At the r²SCAN+SOC level, tetragonal RuIr3 (110) (P4/mmm) (7.6 Å film) shows a work function of 5.46 eV.
According to r²SCAN, orthorhombic CsKPt2O4 (010) (Amm2) (12.7 Å film) has a work function of 3.64 eV.
According to rev-vdW-DF2, trigonal BaYZn2Ge2 (11-20) (P-3m1) (4.2 Å film) has a work function of 3.36 eV.
At the mBEEF level, a slab cut parallel to the (100) plane of AgCu7 (about 7 Å thick, with Rh for the outermost Ag) shows a work function of 4.57 eV.
According to GGA-PBEsol, orthorhombic Pt3Au (110) (Pmmm) (9.1 Å film) has a work function of 5.70 eV.
According to SCAN+rVV10, Se-site Cl (site 7 of 7) in a sheet of Sn4SSe7 (1 in 21) (remark: doubtful) has a work function of 5.13 eV.
At the HSE06 level, tetragonal ZrTiGe (001) (I4/mmm) (7.4 Å film) shows a work function of 3.22 eV.
According to GGA-PBEsol, trigonal MgLa3Al2 (11-20) (P-3m1) (8.0 Å film) has a work function of 3.31 eV.